DFT results

[DD-r2SCAN] monoclinic ZrO2 (P21/c), Pd on Zr's site, net spin 0 μB at charge -2 and 1 μB at charge -3 (remark: from an extrapolated curve; such barriers missed their lab check, and real ones can be far lower): classical barrier to electron trapping by the defect in charge state -2, from configuration-coordinate curves = 0.01 eV
[HSE06] ferroelectric orthorhombic hafnium oxide, La_{Hf} center, N↑ − N↓ equivalent to 2 μB at q = +1 and 1 μB at q = 0, higher-lying local minimum at q = 0 (remark: the same atoms are lower as another defect; the carrier changes its orbital on the way; from an extrapolated curve; such barriers missed their lab check, and real ones can be far lower): classical hole trapping barrier from configuration-coordinate potential energy curves, defect charge 0 before capture = 0.06 eV, ΔE_b for h⁺ capture (Marcus), initial charge state 0 = 0.07 eV
[r2SCAN] zinc-blende GaAs (F-43m), As on Ga's site next to a vacancy of Ga, net spin 2 μB at charge +1 and 1 μB at charge 0 (remark: the same atoms are lower as another defect; the spin is unsure; depends on the cell's size; from an extrapolated curve; such barriers missed their lab check, and real ones can be far lower): classical barrier to electron trapping by the defect in charge state +1, from configuration-coordinate curves = 2.16 eV
[HISS] rhombohedral lanthanum aluminate (R-3c, rhombohedral), V_{Al} center, net spin moment: 3 μB for charge +2, 2 μB for charge +1 (remark: the same atoms are lower as another defect; the spin is unsure; from an extrapolated curve; such barriers missed their lab check, and real ones can be far lower): classical barrier to electron trapping by the defect in charge state +2, from configuration-coordinate curves = 1.89 eV
[DD-r2SCAN] α-Al2O3 (#167), bismuth-on-aluminum substitution, net spin 1 μB at charge +1 and 0 μB at charge 0 (remark: such barriers missed their lab check, and real ones can be far lower): classical hole trapping barrier from configuration-coordinate potential energy curves, defect charge 0 before capture = 1.72 eV, ΔE_b for h⁺ capture (Marcus), initial charge state 0 = 1.23 eV
[DD-r2SCAN] wurtzite AlN (P63mc), Ta on Al's site, net spin 0 μB at charge +2 and 1 μB at charge +1 (remark: from an extrapolated curve; such barriers missed their lab check, and real ones can be far lower): classical barrier to electron trapping by the defect in charge state +2, from configuration-coordinate curves = 1.47 eV
[HISS] wurtzite GaN (P63mc), Li on Ga's site next to Mg on Ga's site, net spin 1 μB at charge 0 and 2 μB at charge -1, in a metastable form at charge -1 (remark: a lower electronic state was found; such barriers missed their lab check, and real ones can be far lower): classical barrier to electron trapping by the defect in charge state 0, from configuration-coordinate curves = 0.02 eV, nonradiative electron capture barrier in the Marcus approximation, charge state 0 before capture = 0.02 eV, ΔE_b for h⁺ capture (Marcus), initial charge state -1 = 0.95 eV
[r2SCAN] β-gallium oxide (C2/m, monoclinic), Au_{Ga} center, Ga sublattice position coordinated by 6 O atoms, mean separation 2.00 Å, total spin magnetization 0 μB (charge state 0), 1 μB (charge state -1) (remark: the host also self-traps holes; such barriers missed their lab check, and real ones can be far lower): classical hole trapping barrier from configuration-coordinate potential energy curves, defect charge -1 before capture = 0.48 eV, ΔE_b for h⁺ capture (Marcus), initial charge state -1 = 0.32 eV
[DD-r2SCAN] rutile titanium dioxide (P4_2/mnm, tetragonal), Pt_{Ti} center, net spin moment: 2 μB for charge +2, 1 μB for charge +1 (remark: the spin is unsure; depends on the cell's size; the host also self-traps holes; such barriers missed their lab check, and real ones can be far lower): classical hole trapping barrier from configuration-coordinate potential energy curves, defect charge +1 before capture = 0.00 eV, ΔE_b for h⁺ capture (Marcus), initial charge state +1 = 0.01 eV
[HSE06] cadmium telluride (CdTe), Ni_{Cd} center, net spin moment: 2 μB for charge 0, 1 μB for charge -1 (remark: such barriers missed their lab check, and real ones can be far lower): classical barrier to electron trapping by the defect in charge state 0, from configuration-coordinate curves = 0.10 eV, nonradiative electron capture barrier in the Marcus approximation, charge state 0 before capture = 0.09 eV, ΔE_b for h⁺ capture (Marcus), initial charge state -1 = 1.33 eV
[HISS] HfZrO4 (Pc), Mg on Hf's site next to interstitial H, net spin 0 μB at charge +1 and 1 μB at charge 0 (remark: one charge is never the lowest (negative U); one vibration describes it poorly; from an extrapolated curve; such barriers missed their lab check, and real ones can be far lower): classical barrier to electron trapping by the defect in charge state +1, from configuration-coordinate curves = 0.03 eV, nonradiative electron capture barrier in the Marcus approximation, charge state +1 before capture = 0.00 eV
[DD-r2SCAN] rutile tin dioxide, Bi_{Sn} center, net spin moment: 0 μB for charge +1, 1 μB for charge 0 (remark: such barriers missed their lab check, and real ones can be far lower): classical hole trapping barrier from configuration-coordinate potential energy curves, defect charge 0 before capture = 0.98 eV
[HSE06] silicon (Si), Al_{Si}–O_{i} complex, net spin moment: 0 μB for charge +1, 1 μB for charge 0 (remark: one charge is never the lowest (negative U); one vibration describes it poorly; from an extrapolated curve; such barriers missed their lab check, and real ones can be far lower): classical barrier to electron trapping by the defect in charge state +1, from configuration-coordinate curves = 0.01 eV, nonradiative electron capture barrier in the Marcus approximation, charge state +1 before capture = 0.00 eV, ΔE_b for h⁺ capture (Marcus), initial charge state 0 = 0.07 eV
[r2SCAN] cubic yttrium oxide (Ia-3, cubic), Hf_{Y} center, Y sublattice position coordinated by 6 O atoms, mean separation 2.28 Å, total spin magnetization 1 μB (charge state 0), 0 μB (charge state -1), metastable state of the -1 defect (remark: a lower electronic state was found; one charge would lose its carrier to a band; such barriers missed their lab check, and real ones can be far lower): classical barrier to electron trapping by the defect in charge state 0, from configuration-coordinate curves = 0.26 eV, nonradiative electron capture barrier in the Marcus approximation, charge state 0 before capture = 0.26 eV
[HSE06] indium phosphide (InP), Pd_{In} center, net spin moment: 2 μB for charge -1, 1 μB for charge -2 (remark: the spin is unsure; such barriers missed their lab check, and real ones can be far lower): classical barrier to electron trapping by the defect in charge state -1, from configuration-coordinate curves = 0.00 eV, nonradiative electron capture barrier in the Marcus approximation, charge state -1 before capture = 0.01 eV, ΔE_b for h⁺ capture (Marcus), initial charge state -2 = 1.66 eV
[HISS] IGZO (InGaZnO4) (P2/m, monoclinic), W_{In}–O_{i} complex, ordered-cation cell, In site, coordination number 6 (O), d_avg = 2.19 Å, M = 1 μB (q = +2), M = 0 μB (q = +1), metastable at q = +2 (remark: one charge is never the lowest (negative U); such barriers missed their lab check, and real ones can be far lower): classical barrier to electron trapping by the defect in charge state +2, from configuration-coordinate curves = 0.21 eV, nonradiative electron capture barrier in the Marcus approximation, charge state +2 before capture = 0.25 eV, classical hole trapping barrier from configuration-coordinate potential energy curves, defect charge +1 before capture = 0.07 eV, ΔE_b for h⁺ capture (Marcus), initial charge state +1 = 0.07 eV
[HSE06] 4H-silicon carbide, Sc_{Si}–C_{i} complex, at a cubic (k) Si lattice site, total spin moment 0 μB in the +3 charge state and 1 μB in the +2 charge state (remark: the same atoms are lower as another defect; one charge is never the lowest (negative U); an unsure charge correction; such barriers missed their lab check, and real ones can be far lower): classical hole trapping barrier from configuration-coordinate potential energy curves, defect charge +2 before capture = 0.03 eV, ΔE_b for h⁺ capture (Marcus), initial charge state +2 = 0.03 eV
[DD-r2SCAN] cubic indium oxide, Se_{O} center, N↑ − N↓ equivalent to 1 μB at q = +3 and 0 μB at q = +2, higher-lying local minimum at q = +2 (remark: it has rearranged away from the named sites; one charge is never the lowest (negative U); the host also self-traps holes; such barriers missed their lab check, and real ones can be far lower): classical hole trapping barrier from configuration-coordinate potential energy curves, defect charge +2 before capture = 0.06 eV, ΔE_b for h⁺ capture (Marcus), initial charge state +2 = 0.02 eV
[HSE06] alpha-quartz germanium dioxide (P3_121, trigonal), V_{O} center, net spin moment: 0 μB for charge +2, 1 μB for charge +1 (remark: one charge is never the lowest (negative U); one vibration describes it poorly; such barriers missed their lab check, and real ones can be far lower): classical hole trapping barrier from configuration-coordinate potential energy curves, defect charge +1 before capture = 0.30 eV
[r2SCAN] zinc oxide (ZnO), P_{O} center, net spin moment: 1 μB for charge +4, 0 μB for charge +3 (remark: it has rearranged away from the named sites; one charge is never the lowest (negative U); the same atoms are lower as another defect; an unsure charge correction; one vibration describes it poorly; one charge would lose its carrier to a band; from an extrapolated curve; such barriers missed their lab check, and real ones can be far lower): classical barrier to electron trapping by the defect in charge state +4, from configuration-coordinate curves = 0.15 eV
[HISS] hafnon (hafnium silicate), B_{Si} center, net spin moment: 2 μB for charge +1, 1 μB for charge 0 (remark: the same atoms are lower as another defect; the carrier changes its orbital on the way; from an extrapolated curve; such barriers missed their lab check, and real ones can be far lower): classical hole trapping barrier from configuration-coordinate potential energy curves, defect charge 0 before capture = 0.03 eV
[HISS] β-silicon nitride, C_{N}–V_{N} complex, N sites: CN = 3 to Si, d_avg = 1.73 Å, and CN = 3 to Si, d_avg = 1.74 Å, M = 0 μB (q = 0), 1 μB (q = -1) (remark: one vibration describes it poorly; from an extrapolated curve; such barriers missed their lab check, and real ones can be far lower): classical barrier to electron trapping by the defect in charge state 0, from configuration-coordinate curves = 0.13 eV
[HISS] zircon (ZrSiO4), V_{Zr} center, net spin moment: 1 μB for charge +1, 0 μB for charge 0 (remark: from an extrapolated curve; such barriers missed their lab check, and real ones can be far lower): classical hole trapping barrier from configuration-coordinate potential energy curves, defect charge 0 before capture = 0.00 eV
[HSE06] zinc selenide (ZnSe), V_{Zn} center, net spin moment: 1 μB for charge -1, 0 μB for charge -2 (remark: such barriers missed their lab check, and real ones can be far lower): classical barrier to electron trapping by the defect in charge state -1, from configuration-coordinate curves = 1.18 eV
[HISS] carbon (C) (Fd-3m, cubic), Pd_{C} center, net spin moment: 0 μB for charge +2, 1 μB for charge +1 (remark: such barriers missed their lab check, and real ones can be far lower): classical hole trapping barrier from configuration-coordinate potential energy curves, defect charge +1 before capture = 0.99 eV, ΔE_b for h⁺ capture (Marcus), initial charge state +1 = 0.53 eV